Calculated properties

Sr2ScNbO6 (R-3); r²SCAN; static εr: 50.2
CaSiSeO6 (P312), on the lattice of CaGeSeO6; r²SCAN; static εr: 10.3
RaAsH (R3m); PBEsol (remark: doubtful); static εr: 15.8
Na2MgHgF6 (R3), +1% uniaxial strain along [1-100], other dimensions held; PBEsol; static εr: 7.1
ordered Sr0.75Ca0.25O (Cmmm); r²SCAN; static εr: 18.2
RbTlS5 (Cm); PBEsol; static εr: 10.3
wurtzite ZnSe (P63mc), -4.5% biaxial strain in the (10-10) plane; PBEsol+D3(BJ); static εr: 9.4 [observed: unstrained ZnSe (F-43m): static permittivity = 9.2 (300 K)]
Rb2HSeI (P21/m); PBEsol; static εr: 5.9
Cs2Na3AgF6 (C2); PBEsol; static εr: 7.8
CaTeO4 (P2/c), on the lattice of CaWO4; r2SCAN+D3(BJ)-ATM; static εr: 10.2
GaAl6P4As3 (R3m); PBEsol; static εr: 11.3
BeHgS2 (Pmc21); PBEsol (remark: doubtful); static εr: 12.9